BF(OH<sub>2</sub>) → BF + H<sub>2</sub>O (gas phase); B2GP-PLYP-D3(BJ)//ωB97X-D3(BJ) (remark: not checked against measurements; the neutral has a lower form); energy required to break the bond at T = 0 K 0.04 eV
dissociation of ReOF<sub>2</sub> into ReF<sub>2</sub> and O in the gas phase; CCSD(T)//ωB97X-D3(BJ) (remark: not checked against measurements; some of this molecule's thresholds have a large triples correction); energy required to break the bond at T = 0 K 6.71 eV